Computed values

HSE06 at r2SCAN's lattice predicts that a defect pair of F incorporated on the O sublattice and a vacancy on the Si sublattice in α-quartz silicon dioxide (charge +1, C1 symmetry, local vibrational mode: the 2nd highest of 2 found about its light atoms, mainly a stretch of Si-F, in a phonon gap) (remark: its lab check passed, but had no case like this; further local modes may be missing) has a harmonic frequency calculated in the 72-atom host supercell with one k-point of 968 cm-1.

GGA-PBEsol gives the band of the scissor of SiH2 bonded to two Si (mixed with the scissor of SiH2 bonded to Si; one mode per cell) at the reacting site after the step Si2H6(g) → Si2H5* + H* (at the two atoms of one dimer (bare Si and bare Si)) on clean Si(001)-2×1 (2.4 nm² cell) (remark: the product may have lower forms) an ω_harm of 861 cm-1.